* AgCuHgSnTe4 (I-4): SevenNet-0 (machine-learned potential) (remark: without LO-TO splitting) top optical phonon 157 cm-1